| crystal | symmetry | theory | E_f [eV/atom] |
|---|---|---|---|
| AsBi4BrSe4 | C2/m, #12 | PET-OMat-S+D3(BJ) (machine-learned potential) | -0.31 |